Calculated properties

r²SCAN+SOC predicts that the (10-10) surface of ordered Ba0.5Ca0.5F (R-3m, No. 166) (6.3-Å-thick slab) (remark: doubtful) has a vacuum work function of 2.34 eV. PBEsol gives Hg4N2ICl (P6_3/mmc, No. 194) a bulk modulus B0 of 58 GPa. HSE06 gives a silver-for-platinum substitution in Mg4Pt2PdAu (R-3m, No. 166) (substitution level 1/8) a N(E) within ~0.4 eV of EF of 0.274 states/eV per atom. PBEsol predicts that a neutral Sb interstitial in EuCuSb (P63/mmc) (24-atom cell) has a displacement d_max of the most displaced host atom of 1.340 Å. PBEsol gives a neutral vacancy on the palladium sublattice (site 7 of 7) in Pt3Pd13 (Amm2, No. 38) (32 atoms per supercell) a N(E) within ~0.4 eV of EF of 1.611 states/eV per atom. r2SCAN gives a neutral Ag vacancy (6-fold site) in Ag5Pb2O6 (P-31m) (26-atom cell) a N(E) within ~0.4 eV of EF of 0.068 states/eV per atom. HSE06 gives a lanthanum-for-titanium substitution (site 3 of 3) in Ba2Ti6O13 (C2/m, No. 12) (substitution level 1/12) a N(E) within ~0.4 eV of EF of 0.074 states/eV per atom. LDA gives Ge6SiC (R3m, No. 160) a N(E) within ~0.4 eV of EF of 0.100 states/eV per atom. PBEsol gives a neutral vacancy on the sodium sublattice in CaIrO3-type sodium trifluorozincate (30 atoms per supercell) (remark: doubtful) a total spin magnetic moment of the cell of 0.333 μ_B and a maximum site-projected spin moment of 0.047 μ_B. optPBE-vdW predicts that the (10-10) surface of ScHfP2 (R-3m, No. 166) (10.6-Å-thick slab) has a computed bandgap energy of 0.00 eV. DD-r²SCANH gives a tin-for-arsenic substitution in Na3AlAs2 (Ibam, No. 72) (substitution level 1/16) (remark: doubtful: the result may have an error that comes from the set-up or the analysis) a computed widest DOS gap near the Fermi level EF of 1.104 eV. r²SCAN+rVV10 gives the (110) surface of Ti4MnRh3 (P4/mmm) (4.2 Å film) a vacuum work function of 4.31 eV.